1. C8H14ClNO (P21): r2SCAN+rVV10 hole mass (at 2° from a) 2.1 m_e, hole mass (along b) 2.2 m_e
2. rhombohedral Rb2PbSe2O6 (R-3m): r²SCAN hole mass (in the ab plane) 2.4 m_e, hole mass (along c) 14 m_e
3. monoclinic NpCuI6 (C2/m): r2SCAN+rVV10 hole mass (at 2° from [101]) 0.91 m_e, hole mass (along b) 4.5 m_e, hole mass (at 2° from [10−1]) 17 m_e
4. rhombohedral RhAuF6 (R-3): r²SCAN hole mass (in the ab plane) 2.9 m_e, hole mass (along c) 2.4 m_e
5. trigonal BiKTeO6 (P312): r²SCAN hole mass (in the ab plane) 8.7 m_e, hole mass (along c) 23 m_e
6. monoclinic HgCu2GeTeS3 (Cm): r²SCAN hole mass (along b) 0.47 m_e, hole mass (at 7° from the normal to the ab plane) 1.0 m_e, hole mass (at 7° from a) 2.1 m_e
7. monoclinic NbNiFrO2F4 (C2): r2SCAN+U hole mass (along c) 3.3 m_e
8. orthorhombic GdO(NO3) (gadolinium oxynitrate) (Aem2): r2SCAN+rVV10 hole mass (along b) 1.6 m_e, hole mass (along c) 4.2 m_e, hole mass (along a) 14 m_e
9. Ba2In2Si3O10S (Pca21): r²SCAN hole mass (along c) 15 m_e, hole mass (along b) 27 m_e, hole mass (along a) 37 m_e
10. monoclinic LiFeP2O7 (lithium iron(III) pyrophosphate) (P21): r2SCAN+U hole mass (at 4° from a) 8.9 m_e, hole mass (at 4° from the normal to the ab plane) 18 m_e, hole mass (along b) 22 m_e
11. monoclinic C11H12N6O3 (Cc): r2SCAN+rVV10 hole mass (at 12° from the normal to the ab plane) 2.2 m_e, hole mass (at 12° from a) 7.0 m_e
12. tetragonal AlAgSiTe4 (I-4): r2SCAN+rVV10 hole mass (in the ab plane) 0.65 m_e, hole mass (along c) 0.69 m_e